DFT results

We ran PBEsol on HSE06 geometries on W<sub>i</sub> in monoclinic HfO<sub>2</sub> in #14 (charge -3, spin 1/2, about C1 symmetry, nucleus: O with 4 Hf at 2.11 to 2.26 Å, 3.64 Å from the atom with the most spin) (remark: this charge is never the stable one) and found that its a<sub>iso</sub>(¹⁷O) is -8.12 MHz, its ¹⁷O axial hyperfine parameter b with A∥ = a + 2b is -2.52 MHz, its C<sub>Q</sub>(¹⁷O) is -0.95 MHz and its spin density integrated over the atom's Voronoi cell is 0.042 electrons.
We ran HISS on H interstitial in 1:3:2 (In:Ga:Zn) amorphous In-Ga-Zn oxide (number of atoms: 168, sample index: 8, Fermi level: CBM, reference: ½H<sub>2</sub>) (remark: a learned potential made the glass; not checked against measurements) and found that its ΔE<sub>f</sub> of the most stable configuration among the sites, q = +1 is -0.40 eV and its most-stable-site formation energy (charge -1, only hydridic H counted at -1) is -0.03 eV.
We ran HSE06 ΔSCF on r²SCAN+rVV10 geometries on a surface O atom (bonded to Ga and Zn, and to Ga of the adsorbate; 0.6 Å below the adsorbate-free surface's top heavy atom) beside reacted GaMe3 (split into C2H6Ga (on O) and CH3 (on Ga)) on amorphous InGaZnO4 with 6.9 OH per nm² (coverage 0.86 per nm²) (remark: its lab check passed, but had no case like this; one small patch, and a learned potential made the glass; the surface is metastable, as it has a lower form; other products may be lower) and found that its O 1s BE (vs. E<sub>vac</sub> of the adsorbate-free surface, one-point calibration to experiment) is 535.13 eV and its ΔE<sub>B</sub>(O 1s) relative to the substrate line is 0.60 eV.
We ran scalar-relativistic MP2 on the rubidium–lanthanum neutral-atom pair in isolation (lowest state found, E(AB) − E(A) − E(B)) (remark: not checked against measurements) and found that its two-body interaction energy at 0.4 Å separation is 5547.2 eV, its two-body interaction energy at 0.45 Å separation is 3956.6 eV, its two-body interaction energy at 0.5 Å separation is 2929.0 eV, its two-body interaction energy at 0.6 Å separation is 1701.3 eV, its two-body interaction energy at 0.7 Å separation is 1004.6 eV and its two-body interaction energy at 0.8 Å separation is 611.4 eV.